Calculated properties

According to r2SCAN meta-GGA, ZnPd6Hf in P4/mmm has a bulk modulus of 180 GPa.
At the r2SCAN meta-GGA level, NbCuO3F in P-1 shows a bulk modulus of 94 GPa.
According to r2SCAN meta-GGA, ordered Hf0.75Ti0.25Zn in P4/mmm has a bulk modulus of 122 GPa.
According to r²SCAN+U, MnSiB2O6 in R-3 has a bulk modulus of 180 GPa.
At the r²SCAN+rVV10 level, Bi5Sr8Se in I-4 shows a bulk modulus of 33 GPa.
According to r²SCAN+U, RhNiMgO4 in Imma has a bulk modulus of 169 GPa.
At the r2SCAN meta-GGA level, Al5GaCo6 in Cmmm shows a bulk modulus of 176 GPa.
According to r²SCAN+U, MoNaP2O7 in P21/c has a bulk modulus of 68 GPa.
According to r²SCAN+U, NiSeO4·H2O in C2/c has a bulk modulus of 60 GPa.
According to r2SCAN meta-GGA, GaHf4C2 in Cmcm has a bulk modulus of 175 GPa.
At the r2SCAN meta-GGA level, Sr2PtInO6 in P21/c shows a bulk modulus of 155 GPa.
According to r²SCAN+U+rVV10, dirubidium manganese tetrachloride in I4/mmm has a bulk modulus of 25 GPa.